Simulation summary

HSE06 gives arsenic incorporated on the carbon sublattice (site 1 of 3) in SnSi5C3Ge3 (Pmm2) (1/12 substitution) (remark: doubtful: it includes the strain energy of another functional's geometry) a ΔE_sub of -0.49 eV.
PET-OMat-S (machine-learned potential) predicts that the (110) surface of CoNiZn2 (Fm-3m) (6.0 Å film) has a surface energy per unit area of 1.64 J/m2.